Task: estimate the r2SCAN+rVV10 result for HfCl4 adsorbed on a full inhibitor layer of butanethiol (bound by BuSH + OH* → C4H9S* + H2O; 5.7 per nm²), less one molecule per cell, on OH-terminated wz-CoO(0001), 5.7 bridge-bonded OH per nm², a model for cobalt's native oxide (1.40 nm² supercell).
Answer: shortest chlorine–cobalt distance, from the molecule to the surface 2.38 Å, shortest hafnium–oxygen distance, from the molecule to the surface 2.02 Å, height of the precursor Hf atom above the topmost heavy atom of the undisturbed layer -3.3 Å and q_Bader of the adsorbed molecule -0.10 e